Simulation summary

r2SCAN+rVV10 run on (110) CoNi3Cu2 surface in P4mm, tetragonal, d_slab = 3.5 Å (remark: doubtful) finished: spin polarisation in the vicinity of the Fermi level = -54.75 %
r2SCAN+rVV10 run on (110) Ti3TaCoAl5 surface in P4mm, tetragonal, d_slab = 7.9 Å (remark: doubtful) finished: spin polarisation in the vicinity of the Fermi level = 1.98 %
r2SCAN+rVV10 run on Fe2CoAl4 in I4/mmm, tetragonal, neutral cobalt-on-aluminum antisite defect, 28-atom simulation cell (remark: doubtful) finished: spin polarisation in the vicinity of the Fermi level = -36.73 %, net μ_spin per cell = 11.04 μB, maximum local spin moment = 1.934 μB
DFT-r2SCAN run on Ni2CuAl in R-3m, rhombohedral, silicon atom occupying an aluminum lattice site, doped with 12.5% silicon (remark: doubtful: the average over energy may be far from the value at the Fermi level itself, and can even change the other way) finished: spin polarisation in the vicinity of the Fermi level = -41.23 %
r2SCAN+D3(BJ) run on (10-10) VAl5 surface in P6322, hexagonal, d_slab = 4.2 Å (remark: doubtful) finished: spin polarisation in the vicinity of the Fermi level = 5.29 %
MVS run on Cu3Au-type MnPd3, neutral palladium-on-manganese antisite defect, 32-atom simulation cell (remark: doubtful) finished: spin polarisation in the vicinity of the Fermi level = -27.39 %, net μ_spin per cell = 37.03 μB
DFT-PBEsol run on Sr2Pd2Ga, (100)-oriented film, ca. 10 Å thick, in the ordered crystal's own setting, outermost Sr sites occupied by Eu finished: spin polarisation in the vicinity of the Fermi level = 56.23 %, maximum local spin moment = 6.852 μB
DFT-r2SCAN run on MnCoPd3Ni3 in P4mm, tetragonal finished: spin polarisation in the vicinity of the Fermi level = -58.29 %, maximum local spin moment = 3.862 μB
HSEsol run on MnNi2Al3, (110)-oriented film, about 8 Å thick, with zinc in place of the outermost aluminum (remark: doubtful) finished: spin polarisation in the vicinity of the Fermi level = -22.76 %
DFT-HSE06 run on Heusler NbCo2Al in Fm-3m, neutral Co-on-Nb antisite, 32-atom cell (remark: doubtful: the average over energy may be far from the value at the Fermi level itself, and can even change the other way) finished: spin polarisation in the vicinity of the Fermi level = 31.07 %
AM05 run on (11-20) Co3Cu surface in R-3m, rhombohedral, d_slab = 4.9 Å (remark: doubtful) finished: spin polarisation in the vicinity of the Fermi level = -63.12 %
DFT-PBEsol run on (001) Ca2RhF8 surface in C2/m, monoclinic, d_slab = 12.7 Å (remark: doubtful: two programs disagree under PBEsol) finished: spin polarisation in the vicinity of the Fermi level = -97.96 %
DFT-HSE06 run on (110) L21 ZrCo2Al surface, d_slab = 10.6 Å finished: spin polarisation in the vicinity of the Fermi level = 40.88 %, maximum local spin moment = 1.555 μB
r2SCAN+rVV10 run on PdNi4Cu3 in P2/c, monoclinic (remark: doubtful: the average over energy may be far from the value at the Fermi level itself, and can even change the other way) finished: spin polarisation in the vicinity of the Fermi level = -62.82 %
DFT-PBEsol run on YZr2Ni9 in P4/mmm, tetragonal, neutral yttrium-site vacancy, 48-atom simulation cell finished: spin polarisation in the vicinity of the Fermi level = -7.03 %, net μ_spin per cell = 1.189 μB, maximum local spin moment = 0.118 μB
DFT-PBEsol run on CsK2OsO4 in I-4m2, Ir substituting for Os, 1 in 4 finished: spin polarisation in the vicinity of the Fermi level = 48.86 %